Computed values

Task: estimate the r²SCAN result for interstitial H in TaN in P-6m2 (most stable site, H next to 3 Ta and 6 N, H taken from H2 gas) (remark: not checked against measurements).
Answer: solution energy (without zero-point energy) 0.91 eV and solution energy (with zero-point energy) 1.09 eV

Task: estimate the HSE06 on r²SCAN geometries result for an interstitial Ru atom in borosilicate glass with a B:Si ratio of 4:15 (charge 0, mean over cells' lowest sites) (remark: not checked against measurements; the glass is a bond-switching model).
Answer: solution energy (against a free Ru atom) -0.59 eV

Task: estimate the RPBE on r²SCAN geometries result for an Ag-on-N substitution in ZrN in Fm3̄m, No. 225 (remark: not checked against measurements).
Answer: solution energy (against bulk Ag and N2) 7.38 eV

Task: estimate the r²SCAN+rVV10 on rescaled r²SCAN geometries result for P bound to a monovacancy in Rh in Fm3̄m, No. 225 (P next to 12 Rh, including the vacancy's formation, P taken from PH3 with release of H2) (remark: not checked against measurements).
Answer: solution energy (without zero-point energy) -0.49 eV

Task: estimate the HSE06 on r²SCAN geometries result for an interstitial Co solute atom in hydrogenated amorphous silicon carbonitride SiCN:H (39% H) (charge +2, Fermi level at mid-gap, mean over cells' lowest sites) (remark: not checked against measurements; the glass is a bond-switching model; the glass settled further in some cells; this method may prefer other sites).
Answer: solution energy (against a free Co atom) -0.20 eV

Task: estimate the optB86b-vdW on r²SCAN geometries result for Mn on Ta's site in Ta2N in P-31m (rich limits set by the pure elements or spontaneous vacancies, ignoring other compounds) (remark: not checked against measurements).
Answer: solution energy (Ta-rich, Mn from bulk Mn) 1.61 eV and solution energy (N-rich, Mn from bulk Mn) 0.06 eV

Q: What does r²SCAN on r²SCAN+rVV10 geometries give for one NH3 molecule in organosilicate glass (SiCOH) with 25% of its bridges as Si-CH₂-Si (Si₃₂C₁₆O₄₈H₃₂ model) (at one cell's lowest site, centred 2.08 Å from the nearest atom of the undisturbed glass, closest contact H to H 2.28 Å) (remark: not checked against measurements; the glass is a bond-switching model)?
A: The solution energy (from the free gas, negative if bound) is -0.24 eV.

Task: estimate the PBEsol on rescaled r²SCAN geometries result for the V_Al–F complex in RuAl in Pm3̄m, No. 221 (F next to 2 Al and 2 Ru, one Ru atom moved from its own site to a site of Al, including the vacancy's formation, F taken from F2 gas, removed Al referred to the pure element) (remark: not checked against measurements).
Answer: solution energy (without zero-point energy) 1.81 eV and solution energy (with zero-point energy from r2SCAN) 1.81 eV

Task: estimate the RPBE on rescaled r²SCAN geometries result for an O interstitial in Ti₂AlC in P6₃/mmc, No. 194 (most stable site, O next to 3 Al and 2 Ti, O taken from O2 gas) (remark: not checked against measurements).
Answer: solution energy (without zero-point energy) -3.29 eV and solution energy (with zero-point energy from r2SCAN) -3.26 eV

Task: estimate the r²SCAN result for a Li interstitial in WSi₂ in I4/mmm, No. 139 (remark: not checked against measurements; may not be converged with the cell's size).
Answer: solution energy (against bulk Li) 3.61 eV

Q: What does r²SCAN give for an extra Ni atom in amorphous Si3N4 (charge -1, Fermi level at mid-gap, mean over cells' lowest sites) (remark: not checked against measurements; a learned potential made the glass; the guest binds to a flaw of the glass in some cells; charge or spin leaves the guest in some cells)?
A: The solution energy (against bulk Ni) is 1.48 eV and the solution energy (against a free Ni atom) is -3.12 eV.

Task: estimate the HSE06 on r²SCAN geometries result for an additional aluminum atom in the amorphous Na₂Si₂O₅ matrix (charge +3, Fermi level at mid-gap, mean over cells' lowest sites) (remark: not checked against measurements; a learned potential made the glass).
Answer: solution energy (against a free Al atom) -7.75 eV